Ti4Mo (R-3m) / HSE06 / calculated E_gap 0.0 eV